Computed values

* wurtzite GaN (space group P63mc), Ge on Ga's site next to a vacancy of Ga, charge 0, spin 1, about C1 symmetry, nucleus: Ga with 4 N at 1.92 to 1.95 Å, 1.92 Å from the atom with the most spin, the lower in isotropic coupling's size of 2 such: DD-PBE0 on HSE06 geometries ⁶⁹Ga quadrupole coupling constant 11.3 MHz, Voronoi atomic spin population ρ -0.004 electrons
* monoclinic Ga2O3, H interstitial next to the Ga vacancy, charge -1, spin 1/2, on the Ga site with 4 O at a mean 1.84 Å, about Cs symmetry, nucleus: Ga with 4 O at 1.83 to 1.87 Å, 3.24 Å from the atom with the most spin, mean of 2 alike: r2SCAN on HSE06 geometries ⁶⁹Ga quadrupole coupling constant 14.9 MHz, Voronoi atomic spin population ρ -0.001 electrons